Computed values

| Compound | Case | Theory | Remark | Harmonic ΔG_ads at 200 °C, 10 Pa [eV] | Harmonic ΔG_ads at 300 °C, 10 Pa [eV] | Harmonic ΔG_ads at 400 °C, 10 Pa [eV] |
|---|---|---|---|---|---|---|
| BHF₂/Mo(111) | - | RPBE//rev-vdW-DF2 | the same calculation in rev-vdW-DF2 missed its lab check on binding energies | 0.61 | 0.86 | 1.11 |
| Ru(MeCp)2 adsorbed on Ru(0001) | - | rev-vdW-DF2 | this method missed its lab check on binding energies | -0.01 | 0.26 | 0.52 |
| AlH₂Cl* on Al/Ir-terminated IrAl(110) | - | RPBE//rev-vdW-DF2 | the same calculation in rev-vdW-DF2 missed its lab check on binding energies; a bond is so stretched that an adsorbate may be little more than its pieces | -1.84 | -1.59 | -1.35 |
| SiHCl₃ on (110)-oriented tetragonal MoSi₂ with a mixed Mo/Si terminating layer | - | optB88-vdW//rev-vdW-DF2 | the same calculation in rev-vdW-DF2 missed its lab check on binding energies | -0.54 | -0.29 | -0.04 |
| SiF₃CH₃* on Si-terminated C54-TiSi₂(111) | - | rev-vdW-DF2 | this method missed its lab check on binding energies | 0.86 | 1.09 | 1.31 |
| cyclo[C(CH3)CH2CH2CH2CH] adsorbed on Ir(211) | - | r²SCAN+rVV10//rev-vdW-DF2 | the same calculation in rev-vdW-DF2 missed its lab check on binding energies | -1.30 | -1.02 | -0.74 |
| NO* on Al/Co-terminated CoAl(110) | - | RPBE//rev-vdW-DF2 | the same calculation in rev-vdW-DF2 missed its lab check on binding energies | -0.85 | -0.60 | -0.36 |
| Zn(iPr-amd)(C2H5) adsorbed on Co(0001) | iPr-amd: N,N'-diisopropylacetamidinate | optB88-vdW//rev-vdW-DF2 | the same calculation in rev-vdW-DF2 missed its lab check on binding energies | -0.76 | -0.42 | -0.09 |
| CH2NH adsorbed on Si-terminated IrSi(011) (axes b < a < c) | - | RPBE//rev-vdW-DF2 | the same calculation in rev-vdW-DF2 missed its lab check on binding energies | 0.42 | 0.70 | 0.97 |
| BCl₃/Rh(111) | - | optB88-vdW//rev-vdW-DF2 | the same calculation in rev-vdW-DF2 missed its lab check on binding energies | -0.18 | 0.06 | 0.30 |
| SiH₂F₂ adspecies on the Si-terminated (011) surface of PtSi (cell axes b < a < c) | - | r²SCAN+rVV10//rev-vdW-DF2 | the same calculation in rev-vdW-DF2 missed its lab check on binding energies | 0.81 | 1.02 | 1.23 |
| Al(CH₃)Cl₂/Cu(111) | - | r²SCAN+rVV10//rev-vdW-DF2 | the same calculation in rev-vdW-DF2 missed its lab check on binding energies | -0.32 | -0.07 | 0.18 |
| AlHI₂ on the Al-terminated (110) surface of Al₃Ta | - | r²SCAN+rVV10//rev-vdW-DF2 | the same calculation in rev-vdW-DF2 missed its lab check on binding energies | -1.35 | -1.07 | -0.80 |
| CH₂NH on the Si-terminated (111) surface of NiSi₂ | - | rev-vdW-DF2 | this method missed its lab check on binding energies | -0.11 | 0.15 | 0.41 |
| AlFI2 adsorbed on Al-terminated γ-TiAl(110) | - | rev-vdW-DF2 | this method missed its lab check on binding energies; some starts fell apart, so it may be short-lived | -0.97 | -0.70 | -0.43 |
| CH₃F on the Si-terminated (110) surface of Mo₃Si | - | rev-vdW-DF2 | this method missed its lab check on binding energies | 0.76 | 0.96 | 1.17 |